DFT results

r2SCAN molecular dynamics gives the Mg primary knock-on atom (PKA) in cubic magnesium oxide (MgO) (Fm-3m) (bonded to 6 O, 184-atom cell at 0 K, kicked about 3° off [111], 52° from pointing at a bonded neighbour, on a line that passes 0.2 Å from the O atom 3.6 Å ahead, one trajectory after a recoil of 67.5 eV) a final N_vac(Mg) of 0.00, a final N_vac(O) of 1, a total number of atoms left in interstitial, off-lattice or antisite positions of 2, a number of atoms that replaced another atom of the same element of 1 and a final displacement of the primary knock-on atom of 0.0 Å.